With ωB97M-V/C-PCM//B3LYP-D4, we obtain for the aqueous oxidation of the Si-Si bond of Si(OH)-Si at a corner of a ten-atom cage cut from silicon and capped with H, as on a (111) face (a cluster model of silicon) by peracetic acid (1 M etchant, +3 explicit H2O, multi-step oxidation) (remark: this method missed its lab check) a Gibbs energy of the reactant complex relative to the separated reactants (25 °C) of 23.1 kJ/mol, a Gibbs energy of the first transition state relative to the separated reactants (Si-O forms and 2 H transfers, 25 °C) of 88.5 kJ/mol, a Gibbs energy of the intermediate relative to the separated reactants (adduct, 25 °C) of 81.7 kJ/mol, a Gibbs energy of the second transition state relative to the separated reactants (Si-O forms, Si-Si breaks and O-O breaks, 25 °C) of 96.1 kJ/mol and a Gibbs energy of the product complex relative to the separated reactants (25 °C) of -480.8 kJ/mol.
With ωB97M-V//ωB97X-D3(BJ), we obtain for the gas-phase reaction MoO2Br2 + Si(OH)(OSiH3)3 → MoO(OSi(OSiH3)3)(OH)Br2 (second reactant: a molecular model of a lone silanol; surface modeled: silica) (remark: not checked against measurements) an activation enthalpy at 298 K (from separated reactants, singlet path) of 60.4 kJ/mol.
Calculations on an O atom (bonded to 2 In, 1 Ga and 1 Zn at 1.88 to 2.36 Å) in amorphous InGaZnO4 quenched at 270 K/ps (pristine structure from quench run 7) with LAK on r2SCAN geometries (remark: such values missed their lab check; a learned potential made the glass) yield a quadrupole coupling C_Q of ¹⁷O of 2.48 MHz.
With GGA-PBEsol, we obtain for polar orthorhombic (Pca21) ZrO2 with Sc on 12.5% of the cation sites and compensating vacancies on 3.12% of the O sites (zero external stress, one Zr28Sc4O62 SQS supercell, one domain, index 1 for the long axis and 3 for the polar axis, pointing along P relative to fluorite) (remark: not checked against measurements; functionals disagree widely) a piezoelectric constant e33 of -0.19 C/m².
Calculations on the dissociation of SiClI2* into SiClI* and I* on the Si-terminated TiSi(210) surface (lattice parameters b < c < a) with optB88-vdW//rev-vdW-DF2 (remark: the same calculation in rev-vdW-DF2 missed its lab check; no saddle, as the path falls straight to the products; the top lies below the separated reactants or products) yield an energy of the proposed path's top above the adsorbed reactant of -0.10 eV.
Calculations on the asymmetric 78° (-7 -4 5)/(-8 -1 -5) GB in θ-phase CuAl2 with PBEsol + Landauer transport (remark: the same calculation in r2SCAN missed its lab check on pure metals' clean boundaries) yield a specific resistance of 0.881 fΩ m², a mean electron reflection probability (incident from the (-7 -4 5) grain) of 46.9 %, a mean electron reflection probability (incident from the (-8 -1 -5) grain) of 46.3 % and a Landauer conductance per area of 0.5291 ×10¹⁵ S/m².
With r²SCAN, we obtain for an O atom (bonded to 1 In and 2 Zn; 3.29 Å from the defect) at an O vacancy (charge +2; the missing O was bonded to 2 Ga and 1 Zn; nearest metals Zn at 2.1 Å, Ga at 2.7 Å, Ga at 2.9 Å, Ga at 3.3 Å and Ga at 3.3 Å) in amorphous In-Ga-Zn oxide (In:Ga:Zn = 1:2:1) (remark: not checked against measurements; a learned potential made the glass; includes a lasting rearrangement of the glass; without the cell's charged background, about 0.2 eV higher per unit of positive charge; with the core hole its sign may differ) an initial-state O 1s binding-energy shift (relative to its element's mean in the defect-free film) of -0.09 eV and an initial-state O 1s binding-energy shift (relative to the same atom without the defect) of 0.13 eV.
With transition-state theory on r2SCAN+rVV10 (no better than guessing on published processes), we obtain for the initial uptake of tetrakis(dimethylamido)hafnium with no inhibitor on disordered RuO2 layer on Ru(0001), with 3.8 OH per nm² (a model of ruthenium's native oxide) versus amorphous HfO2 with 6.7 OH per nm² (precursor partial pressure 10 Pa) (remark: this method missed its lab check on sticking probabilities; first steps on ideal surfaces, not a film's selectivity; one patch of a glass that a learned potential made; this approach missed its lab check on selectivity; uptake on oxidised Ru may be too high) a log10 of the uptake rate on oxidised Ru over that on HfO2 (150 °C) of 0.0, a log10 of the uptake rate on oxidised Ru over that on HfO2 (250 °C) of 0.0 and a log10 of the uptake rate on oxidised Ru over that on HfO2 (350 °C) of 0.0.